BiSb3Se6 (space group Cm, #8) was studied in PBE+D3(BJ), where its mean distance between the Se site and its first-shell neighbors equals 2.909 angstrom.
Within PET-OMAD-S (machine-learned potential), Hf2ZrN2 (space group R-3m, #166) ((10-10) plane strained biaxially by -1.2%) is found to have a volume per atom of 13.6 A^3/atom.